Si(110) with a full monolayer of H in on-top sites, band of the bend of SiH bonded to three Si (4 modes per cell) at the reacting site after the step Si-H* + SiMe3(NMe2) → Si-SiMe3* + HNMe2, 1.3 nm² cell by PBEsol (remark: the product may have lower forms) => ω<sub>harm</sub> (intensity-weighted mean) 590 cm⁻¹